With an estimate of Ce³⁺'s light (r2SCAN+U ΔSCF and a learned potential's force constants), we obtain for cubic CsSrH3 [Pm-3m, no. 221] an estimated Stokes shift of Ce³⁺ of 0.27 eV and an estimated width of each of Ce³⁺'s two emission bands at 300 K of 308 meV.
Calculations on tetragonal YNiBN (001) [P4/nmm, no. 129] (no spin) with r2SCAN+rVV10 yield a work function of 2.31 eV.
Calculations on Cd2Si2AsP3 [C2] with the study of doping limits (r2SCAN, against HSE06's band edges) yield a n-type doping limit below the conduction-band bottom of 0.011 eV and a p-type doping limit above the valence-band top of -0.04 eV.
Calculations on triclinic Gd3NCl6 (001) [P-1, no. 2] with r2SCAN yield a surface energy of 0.10 J/m².
With r2SCAN, we obtain for monoclinic CoW23N48 [C2, no. 5] a formation energy of -0.21 eV per atom.
Calculations on rhombohedral Y2Ni15Cu2 [R-3m, no. 166] with r2SCAN yield a largest atomic moment of 0.57 μB, a magnetisation of 0.34 T, a size of the spin polarisation at Fermi level of 71 % and a lead of parallel spins over the best other order of 27 meV per magnetic atom.
With r2SCAN, we obtain for orthorhombic NbRuB3 [Cmcm, no. 63] a formation energy of -0.60 eV per atom.
Calculations on tetragonal HfCuGeAs (113) [P4/nmm, no. 129] with r2SCAN yield a work function of 4.61 eV.
Calculations on orthorhombic Sc7Sb2Te2 (010) [Imm2, no. 44] with BEEF-vdW, on RPBE's structures yield an adsorption energy of O by BEEF-vdW of -3.79 eV.
Calculations on orthorhombic La2SnO5 [Pnma, no. 62] with r2SCAN yield a formation energy of -3.04 eV per atom.
With r2SCAN, we obtain for hexagonal ThFeCo4 (21-32) [P-6m2, no. 187] a surface energy of 1.99 J/m².
Calculations on rhombohedral Sr2Rh3Zn [R-3m, no. 166] with PBEsol yield a volume of 18.6 Å³ per atom.
With the study of a defect (r2SCAN+rVV10, against HSE06's band edges), we obtain for P on Se's site in As4Se3 [Pnma] a defect's formation energy in mid-gap, under the growth that favours it of 1.00 eV and a defect's formation energy in mid-gap on its cheapest site, under the growth that favours it of 0.88 eV.
With r2SCAN, we obtain for monoclinic CdNiAlO4 [C2/c, no. 15] a density of 5.83 g/cm³, an energy above competing phases of 14 meV/atom and a cohesive energy of 4.87 eV/atom.
Calculations on monoclinic Y3ZrN4 [C2/m, no. 12] with r2SCAN, harmonic yield a lowest optical phonon at Γ (negative if imaginary) by r2SCAN of 144 cm⁻¹, a highest phonon at Γ without the LO shift by r2SCAN of 566 cm⁻¹, a lowest phonon among the waves that double the cell (negative if imaginary) by r2SCAN of 107 cm⁻¹, a most imaginary phonon (negative, or 0 if there is none) by r2SCAN of 0 cm⁻¹, a top of the phonon spectrum by r2SCAN of 570 cm⁻¹ and a mean phonon frequency by r2SCAN of 314 cm⁻¹.
With DD-r2SCANH, we obtain for monoclinic K(HF)(H2PO4) [P2_1/c, no. 14] a theoretical band gap of 10.87 eV.
Calculations on monoclinic InNbO4 (001) [C2/m, no. 12] with the study of adsorption in HSE06+D4 (starting from r2SCAN's structures) yield an adsorption energy of OH by HSE06+D4 of 2.20 eV.
With r2SCAN, we obtain for orthorhombic Y3Zn3Al2 (010) [Cmcm, no. 63] an adsorption energy of whole CH4 in r2SCAN of -0.23 eV.
With r2SCAN, we obtain for monoclinic CuCdAlTe3 [Cc, no. 9] a magnetic moment of 0.00 μB per atom.
Calculations on rhombohedral CsAsF6 [R-3, no. 148] with r2SCAN+rVV10 yield a theoretical band gap of 6.78 eV.
With r2SCAN+rVV10, we obtain for monoclinic Tl3NdS3 [P2_1/m, no. 11] (remark: 4f moments left out) a magnetic moment of 0.00 μB per atom.
With r2SCAN, we obtain for rhombohedral KPO2NH [R-3, no. 148] a magnetic moment of 0.00 μB per atom.
With r2SCANh, we obtain for orthorhombic GaTi7O16 [Immm, no. 71] a volume of 10.3 Å³ per atom.
Calculations on rhombohedral Zr6CO (10-14) [R32, no. 155] with r2SCAN yield a surface energy of 1.93 J/m².
Calculations on orthorhombic Sr2SiO4 (100) [Pnma, no. 62] with r2SCAN yield a surface energy of 1.02 J/m².
With r2SCAN, against HSE06's band edges, we obtain for N at an interstitial site in hexagonal SiP2O7 [P6_3/m, no. 176] a defect's donor level, below the conduction-band bottom of 6.48 eV, a defect's acceptor level, above the valence-band top of 4.96 eV and a defect's deepest level, from the nearer band edge of 3.23 eV.
Calculations on Li2WF6 [P42/mnm] with r2SCAN+U yield a density of 5.17 g/cm³ and an energy above competing phases of 8 meV/atom.
With r2SCAN, we obtain for monoclinic CrHf15O32 (010) [Cm, no. 8] a surface energy of 1.65 J/m².
With a fit to the RPA's screening (on r2SCAN's bands), we obtain for monoclinic Sn3WO6 [C2/c, no. 15] an inverse range of the screening of 1.24 Å⁻¹.
Calculations on a neutral Nb-site vacancy in cubic Nb7Ga [Im-3m, no. 229] (Nb-rich) with r2SCAN yield a formation energy of 2.44 eV.
With r2SCAN, we obtain for cubic Y3ScO6 [Ia-3, no. 206] a depth of the self-trapped hole's level of 1.46 eV, a hole self-trapping energy of 0.50 eV and a depth of the level of a hole self-trapped on O of 1.46 eV.
Calculations on Ni5B3 [Cmcm] with r2SCAN yield a formation energy of -0.20 eV per atom.